Relaxed structures from a DFT study of a Si vacancy near the interface of HfO2/SiO2 on Si0.75Ge0.25(001) strained to Si

They can include metastable forms and reference structures, such as a clean host or a free molecule. Learned potentials proposed many of the starting structures, and made any amorphous part.

A periodic cell (Ge22H4Hf33O130Si99, charge -1, net moment 1 μB), relaxed in r2SCAN:
288
Lattice="10.8885 0 0 0 10.8885 0 1.0626 -0.3853 38.1647" pbc="T T T"
O 8.505 7.967 0.009
O 2.805 2.817 0.084
Si 4.049 3.872 0.241
Si 9.467 9.281 0.185
Si 1.59 1.758 0.337
Si 2.04 7.071 0.316
Si 4.164 9.381 0.276
Si 7.215 7.052 0.402
Si 7.521 1.737 0.497
Si 9.132 3.549 0.497
Ge 2.86 0.046 1.507
Si 0.266 8.178 1.502
Si 5.692 2.75 1.602
Ge 8.272 5.39 1.722
Si 3.141 5.549 1.669
Ge 5.882 8.552 1.727
Si 8.264 10.744 1.654
Ge 10.918 2.698 1.795
Si 4.391 1.269 2.902
Si 9.727 6.879 2.93
Ge 1.565 4.209 2.962
Si 4.494 6.944 3.023
Si 1.554 9.532 2.973
Si 9.652 1.161 3.104
Si 6.918 4.072 3.14
Ge 2.981 2.683 4.343
Si 2.964 8.184 4.338
Ge 8.223 8.333 4.341
Ge 5.844 10.636 4.275
Si 8.346 2.659 4.404
Si 0.157 5.53 4.412
Si 0.229 10.824 4.441
Si 5.666 5.507 4.482
Si 7.001 1.296 5.729
Si 4.286 4.102 5.74
Si 9.731 4.067 5.745
Si 1.588 6.837 5.707
Si 1.585 1.34 5.768
Si 7.064 6.827 5.827
Si 4.312 9.503 5.775
Si 9.741 9.489 5.768
Si 2.973 0.019 7.139
Si 0.222 2.717 7.137
Ge 5.626 2.684 7.1
Ge 2.916 5.456 7.134
Ge 8.394 -0.008 7.152
Si 8.42 5.441 7.158
Ge 0.208 8.12 7.151
Si 5.657 8.149 7.187
Si 9.762 1.359 8.53
Si 1.555 4.085 8.53
Ge 7.01 4.082 8.521
Ge 1.586 9.545 8.53
Si 4.3 1.354 8.557
Si 4.318 6.781 8.55
Si 9.742 6.771 8.578
Si 7.023 9.514 8.552
Si 5.699 0.01 9.917
Si 11.056 -0.019 9.907
Ge 8.371 2.679 9.947
Si 2.959 2.771 9.886
Si 5.642 5.429 9.937
Si 11.109 5.426 9.94
Si 8.376 8.159 9.93
Ge 2.971 8.15 9.953
Si 1.57 1.373 11.129
Si 9.714 4.093 11.279
Si 1.571 6.784 11.324
Si 6.997 6.802 11.274
Si 4.385 9.542 11.278
Si 9.707 9.521 11.344
Si 7.011 1.319 11.389
Si 4.319 4.084 11.353
Ge 2.973 0.085 12.508
Ge 11.07 2.638 12.541
Si 2.987 5.509 12.699
Ge 8.346 5.455 12.689
Ge 5.696 8.168 12.738
Si 11.105 8.159 12.68
Si 8.346 -0.048 12.793
Si 5.671 2.705 12.76
Ge 1.573 4.05 13.886
Si 1.655 9.575 13.876
Si 4.3 1.308 14.081
Si 9.777 1.298 14.062
Si 9.753 6.827 14.079
Si 6.994 4.081 14.156
Si 4.248 6.89 14.18
Ge 7.044 9.5 14.347
Si 2.65 2.479 15.232
Si 10.927 5.189 15.233
Si 0.554 0.157 15.298
Si 8.72 2.95 15.318
Si 5.851 5.738 15.443
Si 3.266 8.746 15.353
Si 5.064 10.391 15.402
Si 8.259 7.811 15.623
O 1.578 1.353 15.754
O 9.827 4.079 15.812
O 7.074 6.724 15.903
H 0.803 5.797 16.344
O 3.076 3.279 16.584
O 8.18 2.181 16.663
O 11.193 10.227 16.71
H 5.302 -0.073 16.814
O 2.482 8.63 16.832
O 5.122 5.386 16.867
O 8.905 8.059 17.126
Si 1.281 9.345 17.679
Si 2.601 3.362 18.124
O 6.482 3.535 18.067
Si 7.867 2.701 18.159
O 1.076 3.956 18.242
O 10.037 5.893 18.171
Si 5.319 4.639 18.273
Si 9.792 7.484 18.36
O 11.226 8.233 18.388
O 9.233 3.449 18.664
O 2.69 1.888 18.759
O 3.833 4.205 18.798
Si 10.51 4.471 18.809
O 1.961 10.248 18.843
O 7.463 1.481 19.119
O 5.947 5.57 19.447
Si 2.064 0.739 19.687
O 9.009 7.728 19.794
O 0.561 1.26 20.051
O 6.664 10.063 20.145
Si 7.53 0.539 20.413
O 10.733 4.718 20.384
O 9.123 0.244 20.617
O 2.92 0.555 21.043
Si 6.386 5.181 20.959
Si 10.389 1.023 21.22
O 7.83 4.525 21.237
Si 9.198 7.983 21.386
Hf 5.997 8.79 21.472
O 5.282 4.151 21.593
O 6.382 6.653 21.667
O 7.065 1.211 21.8
O 3.248 5.749 21.822
O 10.365 8.947 21.753
Hf 9.717 4.455 21.987
O 4.143 8.223 22.034
O 10.03 2.408 22.063
O 9.323 6.572 22.24
O 7.856 8.562 22.214
O 2.85 3.132 22.324
Si 3.886 4.357 22.349
O 1.546 7.688 22.312
O 11.046 0.274 22.501
Si 3.011 7.178 22.527
O 5.391 10.269 22.734
Hf 3.143 1.026 22.949
O 11.289 4.806 23.305
Hf 0.691 9.227 23.288
Hf 7.581 6.629 23.49
O 2.583 9.944 23.452
Hf 6.575 0.845 23.691
O 4.9 1.953 23.738
O 1.588 1.807 23.895
O 3.837 4.593 24.007
O 6.467 5.003 23.974
Hf 10.432 1.532 24.123
O 8.857 4.858 24.11
O 8.405 1.974 24.162
O 3.346 7.201 24.202
O 5.878 7.611 24.193
Hf 1.842 3.822 24.335
Hf 4.437 9.188 24.286
O 11.458 7.821 24.82
Hf 10.425 6.026 24.894
O 8.726 7.447 24.945
O 10.63 10.593 24.893
O 6.216 10.144 25.049
Hf 5.037 5.918 25.14
O 3.713 0.332 25.21
Hf 7.498 3.6 25.169
O 10.996 3.067 25.418
O 1.377 5.474 25.624
O 6.577 1.667 25.701
Hf 4.538 2.193 25.878
O 2.714 3.004 26.058
O 5.583 4.006 26.083
Hf 2.155 7.311 26.169
O 3.713 8.768 26.186
O 6.695 6.269 26.477
O 3.757 6.017 26.662
O 8.595 9.766 26.68
O 9.788 5.992 26.766
Hf 6.811 -0.246 26.917
Hf 8.294 7.583 26.943
O 1.45 0.769 27.001
O 1.278 9.115 27.023
Hf 10.515 10.412 26.952
O 7.992 3.756 27.058
Hf 3.014 10.468 27.062
O 9.917 1.446 27.188
Hf 0.936 2.708 27.323
O 4.687 0.883 27.504
O 6.482 8.816 27.711
Hf 6.507 4.913 28.049
O 1.949 6.903 28.225
O 9.97 7.946 28.172
O 7.26 1.132 28.347
O 10.385 3.911 28.354
Hf 8.872 2.491 28.535
O 2.237 3.789 28.474
O 4.902 3.668 28.607
Hf 3.378 5.466 28.654
O 8.019 6.173 28.7
Hf 9.952 5.851 28.913
O 5.221 6.387 29.001
O 2.769 9.723 29.02
O 10.615 10.331 29.029
Hf 0.832 8.508 29.136
Hf 5.592 1.879 29.368
O 0.92 1.867 29.492
Hf 5.748 8.331 29.545
O 7.298 3.472 29.555
O 5.404 10.495 29.819
O 3.719 1.513 30.043
O 11.071 6.932 30.259
O 9.279 1.884 30.422
Hf 2.345 2.973 30.363
O 2.895 5.111 30.534
O 7.366 8.198 30.511
Hf 10.896 0.489 30.741
Hf 3.598 10.368 30.68
O 9.535 4.673 30.886
O 4.39 8.477 31.04
O 0.918 9.362 31.038
O 5.839 2.515 31.388
Hf 7.923 3.254 31.554
O 1.938 0.862 31.747
O 1.04 3.687 31.811
Si 10.566 4.51 32.115
Si 7.702 8.401 32.081
O 3.491 3.383 32.223
O 7.053 4.937 32.207
O 9.165 7.84 32.328
Hf 11.158 7.874 32.308
O 9.871 0.092 32.419
O 2.386 7.216 32.413
O 7.456 9.951 32.44
Hf 2.507 5.189 32.629
Si 4.823 2.607 32.67
O 7.797 1.702 32.758
O 11.229 5.819 32.775
O 3.195 9.843 32.849
O 6.49 7.593 32.9
O 4.253 1.116 33.017
Si 8.396 0.244 33.066
Si 2.736 0.483 33.144
O 4.709 5.949 33.085
Hf 4.041 7.957 33.129
O 9.729 3.607 33.21
Si 6.36 5.939 33.238
O 5.431 3.327 33.997
O 11.174 8.734 34.076
O 1.906 0.796 34.451
O 2.434 5.204 34.58
O 7.167 5.831 34.643
O 8.241 0.059 34.681
Si 9.955 3.444 34.885
O 3.402 7.613 34.97
O 11.491 2.898 35.191
O 9.235 7.472 35.344
O 8.765 2.496 35.383
O 9.601 4.916 35.433
O 3.474 2.551 35.455
Si 5.102 2.797 35.532
Si 10.727 8.149 35.516
O 6.172 1.555 35.632
Si 1.94 1.974 35.585
Si 8.457 6.075 35.626
Si 2.421 6.455 35.613
Si 7.785 1.23 35.704
O 11.799 6.982 35.846
O 10.791 9.239 36.738
O 5.443 3.777 36.784
O 1.855 1.281 37.037
O 2.83 5.89 37.075
O 7.815 6.039 37.109
O 8.107 0.764 37.194
H 5.769 9.596 37.188
H 10.702 3.579 37.337
O 4.124 7.864 37.995

A periodic cell (Ge22H4Hf33O130Si99), relaxed in r2SCAN:
288
Lattice="10.8885 0 0 0 10.8885 0 1.0626 -0.3853 38.1647" pbc="T T T"
O 2.851 2.754 0.132
O 8.385 8.02 0.234
Si 4.07 3.839 0.275
Si 2.035 7.056 0.305
Si 9.472 9.236 0.271
Si 4.11 9.389 0.312
Si 1.589 1.745 0.362
Si 7.5 1.78 0.522
Si 9.114 3.565 0.523
Si 7.191 6.961 0.524
Ge 2.832 0.044 1.547
Si 0.27 8.117 1.523
Si 8.505 0.044 1.702
Si 5.691 2.729 1.692
Si 3.098 5.508 1.653
Ge 10.933 2.761 1.792
Ge 5.625 8.28 1.758
Ge 8.254 5.296 1.875
Si 4.265 1.352 2.987
Ge 1.526 4.251 2.975
Si 9.78 6.798 2.971
Si 1.568 9.483 2.964
Si 4.385 6.783 3.124
Si 9.788 1.273 3.23
Ge 6.993 9.783 3.17
Si 6.952 3.896 3.337
Ge 2.881 2.764 4.32
Si 0.186 5.522 4.438
Si 2.948 8.173 4.369
Ge 8.396 8.196 4.374
Si 0.33 10.813 4.445
Si 5.68 5.43 4.536
Si 5.557 0.284 4.663
Si 8.4 2.462 4.751
Si 4.249 4.064 5.744
Si 1.574 6.851 5.728
Si 9.769 9.562 5.743
Si 1.605 1.367 5.799
Si 9.777 4.075 5.792
Si 7.058 6.822 5.825
Si 4.271 9.55 5.772
Ge 5.612 2.392 6.797
Ge 8.406 0.313 6.864
Si 5.691 8.231 7.135
Si 2.933 0 7.169
Si 0.277 2.761 7.171
Si 8.408 5.429 7.151
Ge 2.942 5.483 7.155
Ge 11.058 8.144 7.166
Ge 6.954 3.936 8.331
Si 7.069 9.696 8.378
Si 4.302 1.337 8.514
Si 9.787 1.395 8.488
Si 1.588 4.131 8.549
Si 4.366 6.828 8.508
Ge 1.559 9.532 8.544
Si 9.708 6.784 8.57
Si 5.663 5.384 9.823
Si 8.364 8.258 9.828
Si 5.719 0.034 9.867
Si 11.045 -0.01 9.888
Ge 8.362 2.703 9.883
Si 2.993 2.795 9.856
Si 11.105 5.459 9.929
Ge 2.992 8.157 9.934
Si 1.58 1.394 11.084
Si 9.703 4.114 11.237
Si 7.001 6.822 11.156
Si 4.407 9.561 11.237
Si 7.02 1.343 11.346
Si 4.345 4.105 11.313
Si 1.58 6.803 11.304
Si 9.696 9.541 11.313
Ge 2.988 0.106 12.468
Ge 11.067 2.656 12.499
Ge 8.348 5.503 12.629
Si 11.107 8.182 12.645
Si 5.688 2.728 12.726
Si 2.999 5.519 12.666
Ge 5.699 8.153 12.678
Si 8.344 -0.026 12.759
Ge 1.577 4.063 13.847
Si 1.66 9.599 13.832
Si 4.308 1.334 14.048
Si 9.776 1.316 14.031
Si 9.757 6.849 14.044
Si 7.005 4.117 14.112
Si 4.252 6.902 14.15
Ge 7.047 9.497 14.291
Si 2.652 2.498 15.207
Si 10.933 5.208 15.196
Si 0.556 0.173 15.263
Si 8.723 2.973 15.291
Si 3.264 8.766 15.315
Si 5.854 5.753 15.424
Si 5.072 10.401 15.351
Si 8.269 7.828 15.603
O 1.582 1.367 15.711
O 9.835 4.098 15.77
O 7.079 6.745 15.864
H 0.807 5.821 16.305
O 8.174 2.208 16.631
O 3.062 3.298 16.56
O 11.196 10.24 16.669
H 5.333 -0.075 16.761
O 5.137 5.4 16.848
O 2.486 8.656 16.792
O 8.908 8.072 17.103
Si 1.284 9.366 17.65
O 6.475 3.537 18.044
Si 7.866 2.712 18.14
Si 2.594 3.381 18.106
O 1.072 3.981 18.222
O 10.042 5.912 18.153
Si 5.322 4.649 18.26
Si 9.797 7.503 18.348
O 11.231 8.253 18.354
O 9.231 3.469 18.63
O 2.677 1.908 18.742
O 3.83 4.223 18.77
Si 10.506 4.49 18.798
O 1.962 10.273 18.809
O 7.476 1.49 19.103
O 5.953 5.569 19.439
Si 2.058 0.756 19.673
O 9.023 7.75 19.783
O 11.441 1.263 20.043
O 6.655 10.081 20.144
Si 7.525 0.556 20.411
O 10.721 4.725 20.374
O 9.116 0.254 20.623
O 2.915 0.57 21.027
Si 6.383 5.188 20.958
Si 10.386 1.03 21.221
O 7.827 4.531 21.238
Si 9.198 7.994 21.383
Hf 5.993 8.804 21.473
O 5.277 4.161 21.593
O 6.376 6.66 21.664
O 7.054 1.231 21.795
O 3.246 5.761 21.832
O 10.364 8.956 21.76
Hf 9.715 4.466 21.988
O 10.03 2.418 22.061
O 4.143 8.234 22.05
O 9.317 6.58 22.233
O 7.853 8.57 22.206
O 2.847 3.143 22.325
O 1.545 7.698 22.324
Si 3.884 4.367 22.355
O 11.049 0.284 22.503
Si 3.01 7.187 22.541
O 5.395 10.276 22.742
Hf 3.135 1.037 22.939
O 11.285 4.814 23.312
Hf 0.69 9.236 23.296
Hf 7.575 6.636 23.491
O 2.583 9.96 23.455
Hf 6.572 0.857 23.691
O 4.889 1.951 23.745
O 1.588 1.819 23.9
O 3.836 4.599 24.015
O 6.464 5.011 23.99
Hf 10.431 1.545 24.122
O 8.854 4.866 24.113
O 8.403 1.984 24.168
O 3.342 7.209 24.216
O 5.876 7.616 24.205
Hf 1.841 3.832 24.344
Hf 4.435 9.198 24.297
O 11.454 7.831 24.833
Hf 10.421 6.034 24.902
O 10.633 10.611 24.906
O 8.719 7.449 24.952
O 6.215 10.155 25.059
O 3.708 0.335 25.235
Hf 7.497 3.608 25.184
Hf 5.033 5.925 25.154
O 10.992 3.071 25.429
O 1.371 5.482 25.635
O 6.573 1.677 25.705
Hf 4.532 2.196 25.887
O 2.709 3.014 26.07
O 5.579 4.013 26.099
Hf 2.148 7.318 26.185
O 3.708 8.772 26.2
O 6.688 6.278 26.498
O 3.75 6.023 26.679
O 8.6 9.77 26.69
O 9.78 5.998 26.778
Hf 6.818 -0.24 26.924
O 1.452 0.778 27.028
Hf 8.292 7.586 26.952
O 1.274 9.121 27.045
Hf 10.519 10.425 26.963
O 7.985 3.758 27.08
Hf 3.016 10.473 27.081
O 9.918 1.456 27.216
Hf 0.929 2.716 27.331
O 4.684 0.896 27.526
O 6.49 8.828 27.737
Hf 6.5 4.918 28.063
O 1.931 6.901 28.245
O 9.964 7.943 28.196
O 7.254 1.14 28.36
O 10.38 3.918 28.379
O 2.232 3.786 28.495
Hf 8.867 2.499 28.56
O 4.897 3.674 28.629
Hf 3.369 5.469 28.667
O 8.014 6.173 28.72
Hf 9.946 5.859 28.928
O 5.211 6.395 29.02
O 2.765 9.719 29.047
O 10.612 10.333 29.048
Hf 0.823 8.511 29.159
Hf 5.587 1.884 29.381
O 0.908 1.87 29.526
O 7.288 3.474 29.585
Hf 5.751 8.332 29.566
O 5.399 10.493 29.841
O 3.717 1.514 30.073
O 11.052 6.94 30.296
Hf 2.339 2.971 30.381
O 9.262 1.878 30.452
O 2.891 5.112 30.554
O 7.355 8.186 30.558
Hf 3.596 10.368 30.701
Hf 10.884 0.489 30.761
O 9.52 4.663 30.927
O 4.396 8.478 31.075
O 0.902 9.362 31.068
O 5.837 2.513 31.421
Hf 7.911 3.248 31.581
O 1.931 0.863 31.778
O 1.038 3.694 31.836
Si 10.558 4.507 32.147
Si 7.689 8.397 32.125
O 3.488 3.386 32.254
O 7.068 4.925 32.299
Hf 11.143 7.876 32.333
O 2.376 7.218 32.435
O 9.153 7.841 32.386
O 9.868 0.083 32.453
O 7.445 9.95 32.483
Hf 2.496 5.189 32.635
Si 4.818 2.605 32.698
O 7.799 1.703 32.807
O 11.216 5.821 32.804
O 3.188 9.842 32.883
O 6.489 7.588 32.959
Si 8.394 0.239 33.098
O 4.245 1.119 33.059
O 4.705 5.947 33.132
Hf 4.033 7.956 33.143
Si 2.729 0.483 33.169
O 9.743 3.595 33.256
Si 6.354 5.937 33.304
O 5.426 3.313 34.038
O 11.151 8.701 34.14
O 1.905 0.8 34.484
O 2.408 5.192 34.595
O 8.251 0.046 34.721
O 7.13 5.84 34.74
Si 9.952 3.433 34.919
O 3.377 7.611 34.994
O 11.486 2.896 35.257
O 8.773 2.481 35.445
O 3.475 2.545 35.519
O 9.58 4.899 35.48
O 9.213 7.451 35.466
Si 1.939 1.972 35.617
Si 5.106 2.779 35.564
Si 2.411 6.44 35.62
Si 10.714 8.115 35.574
Si 7.79 1.213 35.739
O 6.176 1.536 35.678
Si 8.437 6.048 35.701
O 11.791 6.959 35.925
O 5.463 3.749 36.83
O 10.759 9.181 36.833
O 1.848 1.274 37.076
O 2.851 5.862 37.078
O 8.102 0.746 37.245
O 7.841 5.978 37.218
H 5.845 9.556 37.271
H 10.664 3.674 37.386
O 4.078 7.888 37.993

A periodic cell (Ge22H4Hf33O130Si99, charge -4), relaxed in r2SCAN:
288
Lattice="10.8885 0 0 0 10.8885 0 1.0626 -0.3853 38.1647" pbc="T T T"
O 2.827 2.808 0.052
O 8.377 8.093 0.132
Si 4.052 3.881 0.236
Si 9.445 9.316 0.249
Si 1.598 1.771 0.333
Si 1.969 7.045 0.318
Si 4.065 9.341 0.278
Si 7.551 1.858 0.478
Si 9.184 3.633 0.503
Si 7.18 7.049 0.475
Ge 2.856 0.061 1.508
Si 0.248 8.182 1.538
Si 5.692 2.764 1.6
Si 8.414 0.074 1.702
Si 3.085 5.521 1.672
Ge 5.632 8.343 1.75
Ge 0.08 2.761 1.797
Ge 8.282 5.406 1.773
Si 4.521 1.138 2.875
Ge 1.62 4.166 3.022
Si 9.757 6.862 2.978
Si 1.581 9.524 2.994
Si 4.363 6.849 3.122
Si 9.758 1.292 3.186
Si 6.938 4.043 3.168
Ge 6.647 10.139 3.241
Ge 3.088 2.58 4.328
Si 0.201 5.503 4.448
Si 2.997 8.25 4.441
Ge 8.263 8.324 4.359
Si 8.308 2.619 4.502
Si 5.67 5.466 4.505
Si 0.273 10.831 4.463
Si 6.877 1.042 5.537
Si 1.615 6.838 5.722
Si 4.495 9.675 5.66
Si 1.648 1.313 5.797
Si 4.32 4.036 5.763
Si 9.733 4.052 5.755
Si 7.045 6.838 5.831
Si 9.763 9.501 5.788
Ge 5.691 2.559 7.025
Si 3.035 -0.055 7.122
Ge 8.364 0.009 7.113
Si 0.244 2.698 7.131
Ge 2.943 5.428 7.13
Si 5.625 8.196 7.143
Si 8.421 5.439 7.151
Ge 0.215 8.1 7.158
Si 4.32 1.323 8.54
Si 9.769 1.329 8.509
Ge 7.002 4.03 8.473
Si 1.573 4.065 8.528
Si 4.354 6.773 8.526
Ge 1.601 9.536 8.521
Si 7.038 9.493 8.532
Si 9.743 6.756 8.583
Si 5.715 -0.015 9.907
Si 11.06 -0.046 9.899
Si 2.982 2.741 9.875
Ge 8.383 2.662 9.922
Si 5.654 5.392 9.91
Si 11.118 5.404 9.936
Ge 2.983 8.123 9.933
Si 8.377 8.142 9.929
Si 1.583 1.343 11.117
Si 4.335 4.06 11.344
Si 9.723 4.063 11.272
Si 1.586 6.763 11.316
Si 7.002 6.765 11.261
Si 4.396 9.515 11.267
Si 9.716 9.5 11.343
Si 7.026 1.298 11.377
Ge 2.983 0.053 12.506
Ge 11.083 2.606 12.533
Ge 8.35 5.422 12.683
Si 3.001 5.485 12.692
Ge 5.701 8.136 12.729
Si 11.117 8.134 12.674
Si 8.356 -0.07 12.789
Si 5.685 2.678 12.756
Ge 1.589 4.021 13.878
Si 1.664 9.546 13.883
Si 4.314 1.28 14.077
Si 9.79 1.267 14.062
Si 9.764 6.795 14.067
Si 7 4.052 14.164
Si 4.254 6.867 14.183
Ge 7.055 9.469 14.337
Si 2.666 2.456 15.232
Si 10.94 5.158 15.224
Si 0.566 0.127 15.311
Si 8.73 2.915 15.32
Si 3.275 8.726 15.368
Si 5.079 10.364 15.401
Si 5.853 5.714 15.453
Si 8.277 7.779 15.614
O 1.591 1.33 15.738
O 9.839 4.048 15.796
O 7.083 6.7 15.893
H 0.821 5.767 16.329
O 3.081 3.249 16.587
O 8.202 2.138 16.662
O 11.221 10.217 16.734
H 5.321 -0.1 16.811
O 5.12 5.387 16.879
O 2.504 8.628 16.851
O 8.937 8.019 17.105
Si 1.304 9.337 17.719
O 6.505 3.535 18.002
Si 2.612 3.313 18.137
O 10.066 5.848 18.141
Si 7.869 2.671 18.158
O 1.088 3.917 18.244
Si 5.334 4.616 18.279
Si 9.814 7.437 18.353
O 11.243 8.198 18.377
O 2.695 1.837 18.75
O 9.243 3.411 18.653
O 3.851 4.162 18.791
Si 10.521 4.435 18.824
O 1.98 10.223 18.888
O 7.397 1.469 19.104
O 5.97 5.525 19.455
Si 2.121 0.715 19.765
O 9.008 7.657 19.765
O 0.62 1.232 20.127
O 6.687 9.995 20.084
O 9.177 0.208 20.41
Si 7.566 0.461 20.355
O 10.739 4.701 20.385
Si 6.414 5.154 20.98
O 2.99 0.562 21.089
Si 10.352 0.979 21.201
O 7.856 4.503 21.244
Si 9.24 7.937 21.357
Hf 6.025 8.764 21.474
O 5.307 4.134 21.608
O 10.458 8.864 21.624
O 6.409 6.636 21.661
O 7.212 1.081 21.786
O 3.303 5.724 21.867
O 9.982 2.375 22.007
Hf 9.76 4.415 22.027
O 4.154 8.203 22.021
O 9.35 6.545 22.238
O 7.914 8.547 22.179
O 2.859 3.134 22.294
O 1.565 7.64 22.32
Si 3.917 4.321 22.393
O 10.812 0.175 22.528
Si 3.035 7.155 22.541
O 5.465 10.209 22.721
Hf 3.181 1.119 23.077
O 11.304 4.75 23.325
Hf 0.696 9.201 23.258
O 2.555 9.926 23.442
Hf 7.61 6.626 23.493
O 5.089 1.957 23.577
Hf 6.65 0.799 23.68
O 1.422 1.777 23.771
O 6.473 5.023 23.996
Hf 10.372 1.497 24.138
O 8.383 2.017 24.142
O 3.908 4.533 24.059
O 8.857 4.858 24.121
O 3.361 7.19 24.214
O 5.889 7.617 24.162
Hf 4.418 9.198 24.255
Hf 1.899 3.662 24.4
O 11.457 7.805 24.798
Hf 10.472 5.983 24.889
O 8.731 7.463 24.94
O 10.616 10.571 24.935
O 3.695 0.368 25.125
Hf 5.039 5.951 25.149
O 6.157 10.135 25.067
Hf 7.459 3.595 25.172
O 10.957 3.031 25.463
Hf 4.427 2.316 25.617
O 6.551 1.674 25.683
O 1.389 5.478 25.654
O 5.586 4.076 26.144
O 2.627 3.015 26.23
Hf 2.138 7.329 26.173
O 3.683 8.805 26.167
O 6.669 6.347 26.492
O 3.762 6.064 26.692
O 8.526 9.81 26.685
O 9.787 6.027 26.77
Hf 6.701 -0.172 26.907
Hf 8.27 7.642 26.918
O 1.394 0.772 27.037
O 1.247 9.125 27.027
Hf 10.463 10.397 26.965
Hf 3.017 10.546 27.007
O 7.971 3.791 27.06
O 9.864 1.438 27.241
Hf 0.885 2.719 27.357
O 4.669 0.887 27.479
O 6.443 8.864 27.736
Hf 6.465 4.957 28.03
O 9.955 8.015 28.145
O 1.912 6.925 28.242
O 7.206 1.171 28.373
O 10.323 3.938 28.389
Hf 8.812 2.522 28.524
O 2.128 3.877 28.557
O 4.828 3.765 28.664
Hf 3.358 5.495 28.665
O 8.003 6.212 28.693
Hf 9.927 5.896 28.873
O 5.198 6.442 29.024
O 2.755 9.745 28.992
Hf 0.829 8.546 29.125
O 10.59 10.353 29.069
Hf 5.503 1.92 29.29
O 0.887 1.898 29.535
O 7.239 3.52 29.549
Hf 5.718 8.376 29.544
O 5.347 10.526 29.844
O 3.659 1.541 30.043
O 11.012 6.996 30.272
O 9.231 1.919 30.434
Hf 2.314 3.018 30.38
O 7.335 8.24 30.532
O 2.9 5.176 30.578
Hf 10.857 0.529 30.741
Hf 3.536 10.387 30.666
O 9.478 4.701 30.921
O 4.35 8.507 31.068
O 0.945 9.399 31.052
O 5.793 2.545 31.378
Hf 7.863 3.283 31.521
O 1.908 0.896 31.776
O 1.006 3.744 31.823
Si 10.52 4.552 32.132
Si 7.667 8.448 32.095
O 3.452 3.414 32.258
O 7.033 4.966 32.254
Hf 11.128 7.923 32.297
O 9.835 0.115 32.433
O 2.344 7.256 32.444
O 9.134 7.906 32.362
O 7.408 9.996 32.468
Hf 2.463 5.226 32.621
Si 4.797 2.636 32.667
O 7.769 1.751 32.775
O 11.184 5.869 32.783
O 6.471 7.63 32.929
O 3.17 9.875 32.893
O 4.23 1.153 33.049
Si 8.361 0.289 33.069
O 4.69 5.986 33.123
Hf 4.008 7.992 33.131
Si 2.716 0.518 33.156
O 9.726 3.647 33.253
Si 6.338 5.978 33.268
O 5.418 3.343 34.003
O 11.143 8.758 34.106
O 1.884 0.839 34.467
O 2.385 5.226 34.586
O 8.225 0.104 34.692
O 7.141 5.88 34.688
Si 9.941 3.49 34.907
O 3.372 7.628 34.994
O 11.472 2.938 35.231
O 8.751 2.544 35.416
O 9.209 7.51 35.413
O 3.459 2.587 35.474
Si 5.089 2.829 35.535
O 9.577 4.954 35.479
Si 10.709 8.181 35.546
Si 1.925 2.013 35.596
Si 2.389 6.468 35.62
Si 7.782 1.269 35.721
O 6.166 1.59 35.673
Si 8.431 6.11 35.669
O 11.775 7.015 35.89
O 5.432 3.82 36.781
O 10.764 9.25 36.798
O 1.836 1.311 37.046
O 2.771 5.857 37.081
O 8.143 0.796 37.206
O 7.803 6.069 37.164
H 5.776 9.501 37.215
H 10.782 3.713 37.372
O 4.021 7.85 37.959
